clean Cu(111), surface Cu atom (bonded to 9 Cu, and to N of the adsorbate; 0.2 Å above the adsorbate-free surface's top heavy atom; one of 2 alike) beside intact adsorbed Sn(NMe2)4, adsorbed at an areal density of 0.67/nm²
functional: r²SCAN on r²SCAN+rVV10 geometries
remark: partly dissociated, with a bond stretched by over 18%; at best metastable, as a reacted form is lower
ground-state QTAIM charge of Cu: 0.20 e
Bader charge on core-ionised Cu, counting the hole's positive charge: 0.69 e

monoclinic hafnia [P21/c], Cu_{i}–S_{O}, charge -1, on the O site with 3 Hf at 2.04 to 2.14 Å, atom: Cu with 3 O at 1.97 to 2.42 Å, 1 S at 2.49 Å and 5 Hf at 2.63 to 2.84 Å, part of the defect
functional: r²SCAN
Cu Bader charge q (ground state): -0.09 e